DFT results

magnesium phosphide (C2/m), biaxially strained by -2.4% in the (001) plane by mBEEF → strain-induced change in total energy 10.62 meV per atom, average of the two in-plane principal stresses (tension taken as positive) -3.688 GPa
Ga1 In1 Mg1 O4 (R3m), ε$_{biax}$ = +1.6% in the (0001) plane, all other strains zero by DFT-PBEsol → strain-induced change in total energy 6.323 meV per atom, average of the two in-plane principal stresses (tension taken as positive) 5.559 GPa
indium vanadate (Cmcm), biaxially strained by +3% in the (001) plane by DFT-r2SCAN → strain-induced change in total energy 13.89 meV per atom, average of the two in-plane principal stresses (tension taken as positive) 5.433 GPa
KRuO3 (R-3), +3% biaxial strain in the (0001) plane by DFT-r2SCAN (remark: doubtful) → strain-induced change in total energy 23.56 meV per atom
Hf1 N8 Si5 (I-4), ε$_{biax}$ = +3% in the (001) plane, all other strains zero by DFT-PBEsol → strain-induced change in total energy 28.70 meV per atom, average of the two in-plane principal stresses (tension taken as positive) 14.45 GPa
ordered Sr$_{0.5}$Ca$_{0.5}$Y$_2$O$_4$ (F-43m), biaxially strained by -1.6% in the (001) plane by DFT-r2SCAN → strain-induced change in total energy 3.739 meV per atom, average of the two in-plane principal stresses (tension taken as positive) -2.199 GPa
Al1 B1 Cu4 Ga2 S8 (C2), biaxially strained by -1.5% in the (001) plane by DFT-PBEsol (remark: doubtful: two programs disagree under PBEsol) → strain-induced change in total energy 4.367 meV per atom
C1 Cu3 S4 (I-42m), [001] axis strained uniaxially by +0.5% by PET-MAD-S 1.6 (machine-learned potential) → strain-induced change in total energy 0.096 meV per atom, uniaxial stress (tension positive) 0.400 GPa